DFT results

When C₁₆H₂₄Cl₂N₂O₄ [P1̄, No. 2] is calculated with r2SCAN+rVV10, the magnitude of CQ(Cl) is 66.9 MHz and the maximum chlorine nuclear quadrupole resonance (NQR) frequency is 33.5 MHz.